Computed values

Formula  Space group  Functional  Result  experiment
cubic CoCu6O8  Fm-3m  r²SCAN+U  wavelength (dip in reflectance) 640 nm; reflectance (dip in reflectance) 15 %  -
monoclinic As3Ba2In2  C2/m  r²SCAN+rVV10  nearest neighbours (In–As) 2.60 Å; nearest neighbours (Ba–As) 3.26 Å  -
rhombohedral BBa2GePd6  R-3m  DFT-r2SCAN  interband ε2 (0.5 eV) 78; interband ε2 (0.75 eV) 42; interband ε2 (1 eV) 21; interband ε2 (1.25 eV) 13; interband ε2 (1.5 eV) 11; interband ε2 (2 eV) 20  -
hexagonal CdSe  P6_3mc  DFT-HSE06  theoretical band gap 1.55 eV  CdSe (hexagonal, P63mc): band gap 1.74 eV
CaYCuTe3  P21/m  r²SCAN+rVV10  elastic constant (C11) 55.1 GPa; elastic constant (C12) 24.7 GPa; elastic constant (C13) 39.1 GPa; elastic constant (C22) 98.2 GPa; elastic constant (C23) 25.6 GPa; elastic constant (C33) 51.6 GPa  -
tetragonal AuBa2Ga3In4  P-4m2  DFT-r2SCAN  resistivity times mean free path along worst axis 41.5 ×10⁻¹⁶ Ω m²  -
monoclinic Br4STaTl  C2  r²SCAN+rVV10  formation energy -1.02 eV/atom  -
triclinic Au2F8Pt  P-1  r²SCAN+rVV10  bulk modulus 46 GPa  -
rhombohedral Al2Hf3Zn7  R-3m  DFT-r2SCAN  log moment slope with log volume 5.00; hydrostatic bulk modulus 118 GPa  -
tetragonal BaNaO4U  I4mm  DFT-HSE06  theoretical band gap 3.61 eV  -
tetragonal Ni9Sb2Sn  P4/mmm  DFT-r2SCAN  mean Bader basin volume (Ni) 11.5 Å³; mean Bader basin volume (Sn) 14.9 Å³; mean Bader basin volume (Sb) 16.1 Å³  -
monoclinic Br4I2K2U  C2/m  DFT-HSE06  theoretical least direct gap 2.84 eV  -
tetragonal Ga6HfMo  P4/mmm  DFT-r2SCAN  nearest neighbours (Ga–Ga) 2.69 Å; nearest neighbours (Hf–Ga) 2.69 Å; nearest neighbours (Mo–Ga) 2.69 Å  -
Sc4Zn3Ga  R-3m  DFT-r2SCAN  net magnetic moment 0.00 μB/atom  -
rhombohedral Ce3Rb3Se8Th  R-3m  r²SCAN+rVV10 shifted to the HSE06 gap  refractive index at 589 nm (across c) 2.16; refractive index at 589 nm (along c) 2.01  -
SnAs2Se4  R-3m  r²SCAN+rVV10  nearest neighbours (As–Se) 2.64 Å; nearest neighbours (Sn–Se) 2.92 Å  -